First-principles data

1. ScAl6GaN8 (space group P3m1), +3.6% uniaxial strain along [0001]: HSE06 calculated band gap 3.6 eV